First-principles data

TM gives tetragonal IrFeLaSi2 (space group I-4m2, #119) a formation energy from the elements of -0.88 eV atom⁻¹.
MACE-MPA-0 (machine-learned potential) gives Sr2YAuO6 (space group Fm-3m) a formation energy from the elements of -2.15 eV atom⁻¹.
r²SCAN gives La2Sc2AlN5 (space group R3m) a formation energy from the elements of -1.47 eV atom⁻¹.
RPA@r²SCAN gives cubic RbPN2 (space group Fd-3m, #227) a formation energy from the elements of -0.52 eV atom⁻¹.
r²SCAN+D3(BJ) gives orthorhombic ordered Hf3Te1.5Se0.5 (space group Amm2, #38) a formation energy from the elements of -0.80 eV atom⁻¹.
PBEsol predicts that Cd2Be2S3Se (space group R3m) has a formation energy from the elements of -0.69 eV atom⁻¹.
r²SCAN+SOC gives monoclinic Na2Te5 (space group C2/m, #12) (remark: doubtful: it includes the strain energy of another functional's geometry) a formation energy from the elements of -0.46 eV atom⁻¹.
SevenNet-0 (machine-learned potential) predicts that Na2LiO9 (space group Imm2) (remark: doubtful: it relaxed to a cell whose proportions differ from the given one's by over 8%) has a formation energy from the elements of -0.64 eV atom⁻¹.
PBEsol+D3 gives tetragonal BiCa4Te2Br (space group I4/mmm, #139) a formation energy from the elements of -1.64 eV atom⁻¹.
LAK predicts that monoclinic NiPt2Co (space group P2/m, #10) (remark: doubtful: it includes the strain energy of another functional's geometry) has a formation energy from the elements of -0.18 eV atom⁻¹.
PBEsol gives InGaAlBAs3N (space group P1) a formation energy from the elements of -0.16 eV atom⁻¹.
MACE-MPA-0 (machine-learned potential) gives rhombohedral ordered PbSi0.25Ge0.75 (space group R3m, #160) a formation energy from the elements of 0.28 eV atom⁻¹.
RPA@PBEsol predicts that tetragonal AgCo2Sc (space group P4/mmm, #123) (remark: doubtful: it includes the strain energy of another functional's geometry) has a formation energy from the elements of 0.04 eV atom⁻¹.
r²SCAN gives rhombohedral InYMgSiO6 (space group R3, #146) a formation energy from the elements of -2.86 eV atom⁻¹.
r²SCAN predicts that cubic MoWNbTa (space group F-43m, #216) has a formation energy from the elements of -0.11 eV atom⁻¹.
HSE06 gives monoclinic ScPO4 (space group P21/c, #14) (remark: doubtful: it includes the strain energy of another functional's geometry) a formation energy from the elements of -2.62 eV atom⁻¹.